Simulation summary

| formula | space group | case | method | result |
|---|---|---|---|---|
| Zn2Sc2CP2 | P-6m2 | - | GGA-PBE | formation energy -0.5 eV per atom |
| MoTiN2 | P-3m1 | - | GGA-PBE | density 7.220 g/cm³; mean distance to the nearest neighbour 2.147 Å; lattice constant a 2.863 Å; lattice constant c 5.569 Å; mean distance from the Ti site to its 6 nearest neighbours 2.134 Å |
| NiZnB | Pmn21 | - | SevenNet-l3i5 (machine-learned potential) | formation energy -0.1 eV per atom |
| Bi2Te3 (bismuth telluride) | R-3m | -0.5% biaxial strain in the (0001) plane | GFN1-xTB (tight binding) | energy relative to the unstrained cell 0.194 meV/atom; mean in-plane stress, positive in tension -0.209 GPa |